- Ge3Si3N8 (Pm), at 4 GPa: DFT (PBEsol) average volume per atom 11.2 Å3/atom